DFT results

complex of one oxygen vacancy and 2 hydrogen atoms near the a-Al₂O₃/a-SiO₂ interface, 1.7 Å into the amorphous SiO2 from interface 1 by r2SCAN (remark: one site in one model; this method missed its lab check) → O-H bond length (charge state +2) 0.982 Å, harmonic O-H stretch wavenumber (charge state +2) 3362 cm-1, anharmonic O-H stretch wavenumber (charge state +2) 3087 cm-1, harmonic O-D stretch wavenumber (charge state +2) 2447 cm-1, anharmonic O-D stretch wavenumber (charge state +2) 2302 cm-1
complex of one oxygen vacancy and 2 hydrogen atoms near the a-ZrO₂/a-SiO₂ interface, 1.2 Å into the amorphous ZrO2 from interface 1 by r2SCAN (remark: one site in one model; the passivant doesn't stay bonded at the defect; the defect moves or rebonds away from this site; this method missed its lab check) → O-H bond length (charge state +4) 0.976 Å, harmonic O-H stretch wavenumber (charge state +4) 3557 cm-1, anharmonic O-H stretch wavenumber (charge state +4) 3354 cm-1, harmonic O-D stretch wavenumber (charge state +4) 2590 cm-1, anharmonic O-D stretch wavenumber (charge state +4) 2481 cm-1
a Ga dangling bond (backed by three N) with added OH near the interface of SiO2 on GaN(1-100), 0.6 Å into the GaN from interface 1 by r2SCAN (remark: one site in one model; the passivant also bonds to other atoms; its depth differs with its charge; this method missed its lab check) → O-H bond length (charge state 0) 0.985 Å, harmonic O-H stretch wavenumber (charge state 0) 3378 cm-1, anharmonic O-H stretch wavenumber (charge state 0) 3114 cm-1, harmonic O-D stretch wavenumber (charge state 0) 2459 cm-1, anharmonic O-D stretch wavenumber (charge state 0) 2320 cm-1